First-principles data

| formula | system | functional | remark | substitution energy (Sn taken from solid α-Sn, Ru returned to solid Ru) [eV] | segregation energy (from the like site 4.6 Å deep, negative if this site is favored) [eV] |
|---|---|---|---|---|---|
| substitutional Sn at a site 0.7 Å below the Ru(10-10) surface | Sn shifts off the site during geometry optimization | r2SCAN+rVV10 on rescaled rev-vdW-DF2 geometries | the same calculation in rev-vdW-DF2 missed its lab check on pure metals | -1.45 | -2.20 |